Simulation summary

r2SCAN+rVV10 with HSE06 band edges gives the hexagonal LaBr3(10-11)/rock-salt MgO(100) heterojunction a valence offset (film less substrate) of -1.33 eV and a conduction offset (film less substrate) of -3.62 eV.
r2SCAN+rVV10 predicts that the cubic GaP(110)/rhombohedral BiFeO3(11-20) interface has a work of separation of 1.49 J/m², a shortest distance across of 1.87 Å and an interface dipole of 0.302 eV.
r2SCAN gives the Ag host with Cd solute at T = 450 K a free energy of segregation to grain boundaries of -0.088 eV, a segregation energy at the deepest site of -0.148 eV and a volume added per dissolved atom of 2.56 Å³.
r2SCAN+rVV10 predicts that a Rh(111) coating on Sr-ended orthorhombic perovskite-structured SrZrO3(101) has a spacing of 2.36 Å.
r2SCAN+rVV10 with HSE06 band edges predicts that the β′-NbRu(111)/columbite MgNb2O6(100) interface (remark: this method failed a lab check: a barrier's change between two metals on one substrate) has an electron barrier of 0.479 eV and a hole barrier of 4.70 eV.
r2SCAN+rVV10 with HSE06 band edges gives the 2D heterostructure GeH/PbBi2Te4 an electron barrier from the lower sheet into the upper of 1.80 eV.
r2SCAN+rVV10 predicts that Pnma LaLuO3(100) on R-3m NaTmS2(10-14) has a work of separation of 1.07 J/m², a shortest distance across of 2.12 Å and an interface dipole of -0.416 eV.
r2SCAN+rVV10 with HSE06 band edges predicts that P4/mmm FePt(101) on C2/c SrAl4O7(100) (remark: this method failed a lab check: a barrier's change between two metals on one substrate) has an electron barrier of 2.11 eV and a hole barrier of 3.48 eV.
HSE06+SOC gives In0.1875Ga0.8125Sb/In0.4375Ga0.5625Sb on In0.25Al0.75Sb(001) an electron barrier from the first layer into the second of 0.0141 eV, a hole barrier from the first layer into the second of 0.0104 eV, a calculated first layer's gap of 0.232 eV and a calculated second layer's gap of 0.256 eV.
r2SCAN gives GaZr(001) in I4_1/amd, No. 141 a work function of 3.1 eV.
r2SCAN+rVV10 gives monolayer SnS2 on Mg(0001) (remark: the sheet didn't stay whole) a unrelaxed work of separation of 9.09 J/m², a spacing of 0.535 Å, a work function of the contact of 3.87 eV and a change of vacuum level on adding the sheet of 0.587 eV.
r2SCAN+rVV10 with HSE06 band edges gives the tetragonal LaOF(100)/trigonal BaZnO2(01-12) heterojunction a valence offset (film less substrate) of -0.610 eV and a conduction offset (film less substrate) of 1.80 eV.